Compound  Space group  Case  Theory  Remark  Midgap formation energy [eV]
Ga2Al2As2O9  Pbam  As on Ga's site, in the growth that favours it most  r2SCAN with HSE06 band edges  further charges may be stable  1.16